First-principles data

MoSi4C5 [R3m] was studied in MACE-MPA-0 (machine-learned potential) (remark: without LO-TO splitting), where its highest-frequency Γ mode without LO–TO splitting equals 851 cm⁻¹.
Within PBEsol, Ga₂La [P6/mmm] (-3.6% (112̄0) biaxial strain, out-of-plane dimension fixed) (remark: without LO-TO splitting) is found to have a highest-frequency Γ mode without LO–TO splitting of 276 cm⁻¹.
Within PBEsol, Co₃Ru₂ [P4/mmm] (remark: without LO-TO splitting) is found to have a highest-frequency Γ mode without LO–TO splitting of 265 cm⁻¹.
Within PET-OMat-S (machine-learned potential), La3ScBiSb3 [Amm2] (remark: without LO-TO splitting) is found to have a highest-frequency Γ mode without LO–TO splitting of 172 cm⁻¹.